{"formula": "triclinic Y2ZnSn", "sg": "P-1", "case": "As_Sn center, 1/8 substitution", "xc": "DFT-HSE06", "electronic DOS in a window of about ±0.4 eV centered on the Fermi energy [states/eV per atom]": 0.658}
{"formula": "triclinic Y6SnP2S3", "sg": "P-1", "case": "neutral H_i center, 36-atom simulation cell", "xc": "DFT-r2SCAN", "electronic DOS in a window of about ±0.4 eV centered on the Fermi energy [states/eV per atom]": 0.292}
{"formula": "hexagonal Ta5CN4", "sg": "P-6m2", "case": "F_N center (site 2 of 2), 1/16 substitution", "xc": "DFT-r2SCAN", "electronic DOS in a window of about ±0.4 eV centered on the Fermi energy [states/eV per atom]": 0.208}
{"formula": "tetragonal Ti6Ga2C", "sg": "P4/mmm", "case": "W_Ti center (12-fold site), 1/24 substitution", "xc": "SG4", "electronic DOS in a window of about ±0.4 eV centered on the Fermi energy [states/eV per atom]": 0.999}
{"formula": "Rh3Al4", "sg": "R-3m", "xc": "DFT-r2SCAN", "electronic DOS in a window of about ±0.4 eV centered on the Fermi energy [states/eV per atom]": 0.404}
{"formula": "TiCoSn", "sg": "Pnma", "case": "Pb substituting for Sn, 1 in 8", "xc": "HISS", "electronic DOS in a window of about ±0.4 eV centered on the Fermi energy [states/eV per atom]": 0.336}
{"formula": "monoclinic Ta2MoGe2Si4", "sg": "C2", "xc": "LAK", "electronic DOS in a window of about ±0.4 eV centered on the Fermi energy [states/eV per atom]": 0.285}
{"formula": "Sc6IrAg5", "sg": "C2/m", "case": "neutral Ag vacancy (site 1 of 3), 36-atom cell", "xc": "DFT-r2SCAN", "electronic DOS in a window of about ±0.4 eV centered on the Fermi energy [states/eV per atom]": 0.755}
{"formula": "triclinic SnSi6CGe6", "sg": "P1", "case": "neutral V_Si center (site 3 of 6), 28-atom simulation cell", "xc": "GFN1-xTB (tight binding)", "electronic DOS in a window of about ±0.4 eV centered on the Fermi energy [states/eV per atom]": 0.435}
{"formula": "triclinic CoPd2Ge8", "sg": "P-1", "xc": "DFT-r2SCAN", "electronic DOS in a window of about ±0.4 eV centered on the Fermi energy [states/eV per atom]": 0.369}
{"formula": "HfTaN", "sg": "P4/nmm", "case": "Zr substituting for Ta, 1 in 8", "xc": "DFT-HSE06", "electronic DOS in a window of about ±0.4 eV centered on the Fermi energy [states/eV per atom]": 0.347}
{"formula": "rhombohedral Np2NSb", "sg": "R-3m", "xc": "PBEsol+SOC", "electronic DOS in a window of about ±0.4 eV centered on the Fermi energy [states/eV per atom]": 2.149, "max. atomic spin moment ms [μB]": 2.905, "maximum on-site orbital magnetic moment (absolute value) [μB]": 2.444}
{"formula": "tetragonal ZnV2O4", "sg": "I41/amd", "case": "Ru_V center, 1/8 substitution", "xc": "DFT-HSE06", "electronic DOS in a window of about ±0.4 eV centered on the Fermi energy [states/eV per atom]": 0.002, "M_tot per cell [μB]": 1, "max. atomic spin moment ms [μB]": 1.639}
{"formula": "triclinic Hf8Zr2C7N", "sg": "P1", "case": "near configuration", "xc": "r2SCAN+SOC", "electronic DOS in a window of about ±0.4 eV centered on the Fermi energy [states/eV per atom]": 0.288}
{"formula": "tetragonal Ba2CaMg3", "sg": "P4/mmm", "xc": "DFT-PBEsol", "electronic DOS in a window of about ±0.4 eV centered on the Fermi energy [states/eV per atom]": 0.913, "G_VRH [GPa]": 12.57, "E_VRH [GPa]": 31.14, "c11 [GPa]": 26.35, "c12 [GPa]": 16.05, "c13 [GPa]": 15.92}
{"formula": "tetragonal HfCo4Al3", "sg": "P4/mmm", "case": "Nb_Hf center, 1/4 substitution", "xc": "BEEF-vdW", "electronic DOS in a window of about ±0.4 eV centered on the Fermi energy [states/eV per atom]": 0.528, "spin polarization P close to the Fermi level [%]": 29.76, "M_tot per cell [μB]": 5.558, "max. atomic spin moment ms [μB]": 0.427}
{"formula": "tetragonal Ca2PtAu", "sg": "P4/mmm", "case": "In_Au center, 1/8 substitution", "xc": "BEEF-vdW", "electronic DOS in a window of about ±0.4 eV centered on the Fermi energy [states/eV per atom]": 0.436}
{"formula": "tetragonal BaPt2As2", "sg": "I4/mmm", "xc": "HSE12", "electronic DOS in a window of about ±0.4 eV centered on the Fermi energy [states/eV per atom]": 0.281}
{"formula": "tetragonal IrCu2Al3", "sg": "P4/mmm", "case": "neutral Al_Ir center, 24-atom simulation cell", "xc": "DFT-r2SCAN", "electronic DOS in a window of about ±0.4 eV centered on the Fermi energy [states/eV per atom]": 0.249}
{"formula": "Nb3Au2", "sg": "I4/mmm", "case": "Sn substituting for Au, 1 in 10", "xc": "vdW-DF-cx", "electronic DOS in a window of about ±0.4 eV centered on the Fermi energy [states/eV per atom]": 0.618}
{"formula": "AlB2-type NbB2", "sg": "P6/mmm", "case": "S substituting for B, 1 in 16", "xc": "r2SCAN+D3(BJ)", "electronic DOS in a window of about ±0.4 eV centered on the Fermi energy [states/eV per atom]": 0.390}
{"formula": "triclinic BaAg2Bi2", "sg": "P-1", "case": "Zn_Ag center (6-fold site), 1/12 substitution", "xc": "HISS", "electronic DOS in a window of about ±0.4 eV centered on the Fermi energy [states/eV per atom]": 0.206}
{"formula": "Au7Ag2", "sg": "P-31m", "case": "Cd substituting for Au (next to 6 Ag and 6 Au), 1 in 21", "xc": "DFT-HSE06", "remark": "doubtful", "electronic DOS in a window of about ±0.4 eV centered on the Fermi energy [states/eV per atom]": 0.255}
{"formula": "monoclinic V6SiC3", "sg": "P21/m", "xc": "DFT-PBEsol", "electronic DOS in a window of about ±0.4 eV centered on the Fermi energy [states/eV per atom]": 0.628}
{"formula": "orthorhombic Ca2MgAu3Al4", "sg": "C222", "case": "Pb_Al center (site 1 of 3), 1/12 substitution", "xc": "r2SCAN+SOC", "electronic DOS in a window of about ±0.4 eV centered on the Fermi energy [states/eV per atom]": 0.454}
{"formula": "tetragonal ScRu2Ga2", "sg": "P4/mbm", "xc": "r2SCAN+D3(BJ)-ATM", "electronic DOS in a window of about ±0.4 eV centered on the Fermi energy [states/eV per atom]": 0.369}
{"formula": "monoclinic Ta4MoSSe9", "sg": "Cm", "case": "Sb_Se center (site 9 of 9), 1/27 substitution", "xc": "HSE06+D3(BJ)", "remark": "doubtful: this method may have relaxed the cell to another structure than the given one", "electronic DOS in a window of about ±0.4 eV centered on the Fermi energy [states/eV per atom]": 0.425}
{"formula": "1T-TiSe2", "sg": "P-3m1", "xc": "rev-vdW-DF2", "remark": "doubtful: the average over energy may be far from the value at the Fermi level itself, and can even change the other way", "electronic DOS in a window of about ±0.4 eV centered on the Fermi energy [states/eV per atom]": 0.352}
{"formula": "SrIrRh2Ga4", "sg": "R-3m", "xc": "DFT (LDA)", "electronic DOS in a window of about ±0.4 eV centered on the Fermi energy [states/eV per atom]": 0.399}
{"formula": "rhombohedral HfZr2Ti4N7", "sg": "R3m", "xc": "DFT-r2SCAN", "electronic DOS in a window of about ±0.4 eV centered on the Fermi energy [states/eV per atom]": 0.380}
{"formula": "monoclinic WPO4F", "sg": "C2/c", "case": "neutral V_F center, 28-atom simulation cell", "xc": "r2SCAN+rVV10", "electronic DOS in a window of about ±0.4 eV centered on the Fermi energy [states/eV per atom]": 0.470}
{"formula": "Nb2W5C7", "sg": "P-6m2", "xc": "r2SCAN+SOC", "electronic DOS in a window of about ±0.4 eV centered on the Fermi energy [states/eV per atom]": 0.329}